Simulation summary

| Compound | Space group | System | Functional | Remark | Result | lab value |
|---|---|---|---|---|---|---|
| F/Si(100)-(2×1) (1 ML, one F per dimer atom) | - | Al atom (in AlCl2; bonded to 2 Cl, and to 2 F of the surface) of reacted AlCl3 (split into AlCl2F (with F from the slab, on F) and Cl (on Si)), coverage 0.85 per nm² | r²SCAN ΔSCF on r²SCAN+rVV10 geometries | not checked against measurements; other products may be lower | core-level Al 2p3/2 binding-energy shift (relative to Al bonded to 3 Cl in gaseous AlCl3) -1.20 eV; initial-state part of the Al 2p3/2 shift (relative to Al bonded to 3 Cl in gaseous AlCl3) 0.14 eV; final-state (screening) part of the Al 2p3/2 shift (relative to Al bonded to 3 Cl in gaseous AlCl3) -1.34 eV | - |
| cubic Mo | Im-3m, No. 229 | (321) surface plane | optB88-vdW//rev-vdW-DF2 | not checked against measurements | work function 4.47 eV | work function = 4.14 eV ((321) face, relative to emitter average, field emission) |
| orthorhombic Mg5 Tl2 | Ibam, No. 72 | r2SCAN structure, axes c < a < b | HSE06 hybrid DFT | - | mean Fermi velocity 9.54 ×10⁵ m/s | - |
| the gas-phase ion-pair formation e⁻ + RuO2Br → RuO2⁺ + Br⁻ + e⁻ | - | - | r²SCAN-D4//ωB97X-D3(BJ) | not checked against measurements | thermochemical threshold energy at 0 K 9.63 eV | - |
| free-standing hexagonal BN monolayer with one N atom replaced by Y | - | - | rev-vdW-DF2 | the conduction band edge is a weakly bound state; such values missed their lab check | transition level below conduction band (+2/+1) 5.50 eV | - |
| Hf0.5Zr0.5O2 (polar orthorhombic Pca2₁) doped with Cr on 12.5% of the cation sublattice and charge-balanced by vacancies on 3.12% of O sites | - | stress-free, one quasi-random Hf14Zr14Cr4O62 cell | r²SCAN+rVV10 | not checked against measurements | lattice constant a 5.234 Å; lattice constant b 5.016 Å; lattice constant c 5.041 Å | - |
| amorphous multicomponent oxide with In, Ga and Zn cations in a mole ratio of 1:2:1 | - | Zn atom (bonded to 5 O; 3.71 Å from the defect) at interstitial H (charge -1; as a hydroxyl; nearest metals In at 2.5 Å, In at 2.6 Å, In at 2.6 Å, Ga at 2.9 Å and In at 3.0 Å) | r2SCAN meta-GGA | not checked against measurements; a learned potential made the glass; it may ionize in a larger cell; metals trap two of the electrons, and in HSE06 such forms are almost never as stable as charge +1; includes a lasting rearrangement of the glass; without the cell's charged background, about 0.2 eV higher per unit of positive charge; with the core hole its sign may differ | initial-state Zn 1s binding-energy shift (relative to its element's mean in the defect-free film) -0.42 eV; initial-state Zn 1s binding-energy shift (relative to the same atom without the defect) -0.07 eV | - |
| the reaction cyclo[C(CH2CH3)CH2CH2CH2CH2]* → cyclo[C(CH2CH3)CH2CH2CH2CH]* + H* on Si-terminated IrSi(011) (axes b < a < c) | - | - | harmonic transition-state theory on r²SCAN+rVV10//rev-vdW-DF2 | the same calculation in rev-vdW-DF2 missed its lab check on barriers | log10 of the forward rate constant in s⁻¹ (200 °C) 3.6; log10 of the forward rate constant in s⁻¹ (300 °C) 5.3; log10 of the forward rate constant in s⁻¹ (400 °C) 6.5; log10 of the backward rate constant in s⁻¹ (300 °C, per site at unit coverages) 6.8 | - |
| gas-phase encounter complex of C6H5NH2 and Si(NH2)(OSiH3)3 leading to NH3 and Si(OSiH3)3(NHC6H5) | - | singlet; second reactant: a molecular model of an amino group on oxide; surface modeled: silicon oxynitride | ωB97X-D3(BJ) | - | H-N distance (bond that the reaction breaks) 1.01 Å; H-N Mayer bond order (bond that the reaction breaks) 0.95; Si-N distance (bond that the reaction breaks) 1.71 Å; Si-N Mayer bond order (bond that the reaction breaks) 1.26; H-N distance (bond that the reaction forms) 2.37 Å; H-N Mayer bond order (bond that the reaction forms) 0.03 | - |
| amorphous In-Ga-Zn oxide (In:Ga:Zn = 1:3:6) | - | O vacancy (charge +1) | HSE06 on r²SCAN geometries | not checked against measurements; a learned potential made the glass; such forms are almost never the stable ones; some sites may ionize in a larger cell | standard deviation of the whole ESR pattern from In, Ga and H hyperfine splittings (mean over 37 sites) 91.4 mT; standard deviation of the whole ESR pattern from In, Ga and H hyperfine splittings (lowest of 37 sites) 2.7 mT; standard deviation of the whole ESR pattern from In, Ga and H hyperfine splittings (highest of 37 sites) 638.2 mT; scatter (1σ) of the standard deviation of the whole ESR pattern from In, Ga and H hyperfine splittings (over 37 sites) 132.4 mT | - |
| Ti(HCl)(NH)Cl3 adsorbed on the N/Ti-terminated TiN(100) surface | - | - | rev-vdW-DF2 | - | net Bader charge on the adsorbate -1.10 e; work function change on adsorption (one adsorbate per 1.07 nm²) 0.77 eV; highest harmonic wavenumber of the adsorbate 3405 cm-1 | - |
| amorphous In-Ga oxide (In:Ga = 1:2) | - | O atom (bonded to 1 In and 3 Ga; 3.75 Å from the defect) at an O vacancy (charge +2; the missing O was bonded to 1 In and 2 Ga; nearest metals Ga at 2.1 Å, In at 2.1 Å, Ga at 2.2 Å, Ga at 2.6 Å and Ga at 3.4 Å) | r2SCAN meta-GGA | such values missed their lab check; a learned potential made the glass; includes a lasting rearrangement of the glass | quadrupole coupling C_Q of ¹⁷O -2.36 MHz; field-gradient asymmetry η 0.74 | - |